At the WC level, Sr2MnNbO6 (Fm-3m) shows a DOS near EF (about ±0.2 eV) of 0.265 states/eV per atom, a near-EF spin polarization of 34.92 % and a highest spin moment of any atom of 3.025 μ_B.

According to BEEF-vdW, B19 WIr (Pmma) (+2.25% shear strain between [001] and [100]) has a DOS near EF (about ±0.2 eV) of 0.654 states/eV per atom, an average Fermi velocity of 5.220 10⁵ m/s, an energy relative to the unstrained structure of 3.967 meV/atom and a shear stress of 3.708 GPa.

According to BLYP, Lu2ZnSi2 (Immm) has a DOS near EF (about ±0.2 eV) of 0.616 states/eV per atom.

At the r2SCAN meta-GGA level, Ti2CrRh (P4/mmm) shows a DOS near EF (about ±0.2 eV) of 0.726 states/eV per atom and an average Fermi velocity of 3.300 10⁵ m/s.

According to HISS, AuRhSnTi (F-43m) (at the lattice parameters of TiRhCuSn) has a DOS near EF (about ±0.2 eV) of 0.427 states/eV per atom and an average Fermi velocity of 4.948 10⁵ m/s.

At the PBEsol+D3(BJ) level, Cd4Sb2Se (I4/mmm) (on the lattice of Cd4Sb2S) shows a DOS near EF (about ±0.2 eV) of 0.441 states/eV per atom.

At the r2SCAN meta-GGA level, AlC2Ta5 (P-6m2) shows a DOS near EF (about ±0.2 eV) of 0.515 states/eV per atom.

At the r2SCAN meta-GGA level, B1 CdTe shows a DOS near EF (about ±0.2 eV) of 0.413 states/eV per atom and an average Fermi velocity of 5.086 10⁵ m/s.